benzene adsorbed on amorphous Si2N2O with 1.7 NH2, 3.4 OH and 3.4 NH per nm², coverage 0.85 per nm², intact / r²SCAN+rVV10 (remark: one small patch, and a learned potential made the glass; the surface is metastable, as it has a lower form) / surface deformation energy: 0.01 eV / adsorbate preparation energy: 0.00 eV / adsorbate-surface interaction energy E_int at the adsorbed geometry: -0.50 eV / non-local dispersion part of the adsorption energy: -0.27 eV
bare Cu(111) surface, reaction Hf(NEtMe)4 → C12H31HfN4* + H* (by C-H scission; Hf(NEtMe)4 = tetrakis(ethylmethylamido)hafnium) at a full inhibitor layer of 3-hexyne (bound by hexyne → C6H9* + ½ H2; 2.7 per nm²), 1.48 nm² cell, gas at 10 Pa / transition-state theory on rev-vdW-DF2//r²SCAN+rVV10 (remark: not checked against measurements; an unconfirmed saddle; the inhibitors move aside, over an unknown barrier; with estimated vibrations) / Arrhenius activation energy E_a with the adsorbed state as initial state, T = 250 °C: 1.45 eV / base-10 logarithm of the unimolecular rate constant from the adsorbed state in s⁻¹ at 250 °C: -1.5 / log10 of the reaction probability per impingement at T = 250 °C: -16.6